Q: What does MS0 give for TaTi5 (space group P6/mmm)?
A: The D(E) averaged from about 0.2 eV below to about 0.2 eV above E<sub>F</sub> is 1.027 states/eV per atom.

Q: What does DFT-PBEsol give for Co<sub>2</sub>PtAl<sub>3</sub> (space group P4/mmm)?
A: The D(E) averaged from about 0.2 eV below to about 0.2 eV above E<sub>F</sub> is 0.332 states/eV per atom, the modulus of rigidity (Hill average) is 99.31 GPa, the isotropic Young's modulus in the Voigt–Reuss–Hill (VRH) scheme is 255.1 GPa, the C<sub>11</sub> is 360.4 GPa, the C<sub>12</sub> is 83.98 GPa and the C<sub>13</sub> is 160.0 GPa.

Task: estimate the DFT-r2SCAN result for Ni3Pd2Al (space group C2/m) (on the lattice of Ni3Cu2Al).
Answer: D(E) averaged from about 0.2 eV below to about 0.2 eV above E<sub>F</sub> 0.835 states/eV per atom

Q: What does DFT-PBEsol give for Ru<sub>3</sub>Ir<sub>4</sub> (space group I4/mmm)?
A: The D(E) averaged from about 0.2 eV below to about 0.2 eV above E<sub>F</sub> is 0.912 states/eV per atom.

Task: estimate the DFT (LDA) result for RuIrCo (space group P3m1).
Answer: D(E) averaged from about 0.2 eV below to about 0.2 eV above E<sub>F</sub> 1.125 states/eV per atom, spin polarization around the Fermi energy 3.72 % and highest spin moment of any atom 1.328 Bohr magnetons

Q: What does DFT-PBEsol give for La2TiN2Te2 (space group I4/mmm)?
A: The D(E) averaged from about 0.2 eV below to about 0.2 eV above E<sub>F</sub> is 0.068 states/eV per atom.

Task: estimate the DFT (LDA) result for CoNi3Ge2 (space group P4mm) (on the lattice of PtNi3Ge2).
Answer: D(E) averaged from about 0.2 eV below to about 0.2 eV above E<sub>F</sub> 0.795 states/eV per atom, spin polarization around the Fermi energy -25.94 % and highest spin moment of any atom 0.286 Bohr magnetons

Task: estimate the DFT-HSE06 result for CrIr7 (space group Fm-3m) (+3% biaxial strain in the (111) plane).
Answer: D(E) averaged from about 0.2 eV below to about 0.2 eV above E<sub>F</sub> 0.723 states/eV per atom, spin polarization around the Fermi energy 3.62 %, highest spin moment of any atom 3.203 Bohr magnetons, E<sub>strain</sub> 55.36 meV/atom and mean in-plane stress σ<sub>∥</sub> (positive = tensile) 19.56 GPa

Task: estimate the HSEsol result for CrV<sub>3</sub>P<sub>4</sub> (space group Pm) (-2% (001) biaxial strain) (remark: doubtful: the average over energy may be far from the value at the Fermi level itself, and can even change the other way).
Answer: D(E) averaged from about 0.2 eV below to about 0.2 eV above E<sub>F</sub> 0.352 states/eV per atom

Task: estimate the DFT-PBEsol result for LaIrCoSi<sub>2</sub> (space group I-4m2).
Answer: D(E) averaged from about 0.2 eV below to about 0.2 eV above E<sub>F</sub> 0.514 states/eV per atom

Q: What does DFT-PBEsol give for PdCo<sub>2</sub>Si<sub>4</sub> (space group R-3m)?
A: The D(E) averaged from about 0.2 eV below to about 0.2 eV above E<sub>F</sub> is 0.453 states/eV per atom.

Task: estimate the BEEF-vdW result for Co<sub>3</sub>PdNi<sub>4</sub> (space group C2/m).
Answer: D(E) averaged from about 0.2 eV below to about 0.2 eV above E<sub>F</sub> 1.096 states/eV per atom, spin polarization around the Fermi energy -73.09 % and highest spin moment of any atom 1.738 Bohr magnetons

Q: What does DFT-PBEsol give for γ-FeSi<sub>2</sub>?
A: The D(E) averaged from about 0.2 eV below to about 0.2 eV above E<sub>F</sub> is 0.860 states/eV per atom, the average Fermi velocity is 4.135 10⁵ m/s, the modulus of rigidity (Hill average) is 34.41 GPa, the isotropic Young's modulus in the Voigt–Reuss–Hill (VRH) scheme is 97.32 GPa, the energy relative to the Cmce phase is 189.7 meV/atom and the ν<sub>VRH</sub> is 0.414.
In the lab, FeSi2 (Cmce) shows a Young's modulus of 205 GPa.

Q: What does DFT-HSE06 give for MnSnPAs (space group I212121) (remark: not the ground state; doubtful: the result may owe much to the strain of another method's geometry)?
A: The D(E) averaged from about 0.2 eV below to about 0.2 eV above E<sub>F</sub> is 0.252 states/eV per atom, the spin polarization around the Fermi energy is 3.21 % and the highest spin moment of any atom is 4.026 Bohr magnetons.

Q: What does r2SCAN+SOC give for Ba3Mg3In2Ga (space group P-62m) (+1% biaxial strain in the (11-20) plane)?
A: The D(E) averaged from about 0.2 eV below to about 0.2 eV above E<sub>F</sub> is 0.850 states/eV per atom, the E<sub>strain</sub> is 0.825 meV/atom and the mean in-plane stress σ<sub>∥</sub> (positive = tensile) is 0.432 GPa.

Q: What does PBEsol+D3(BJ) give for Au<sub>3</sub>Cu<sub>2</sub> (space group P-3m1) (+3.6% [11-20] uniaxial strain)?
A: The D(E) averaged from about 0.2 eV below to about 0.2 eV above E<sub>F</sub> is 0.300 states/eV per atom and the σ (uniaxial, tension positive) is 0.750 GPa.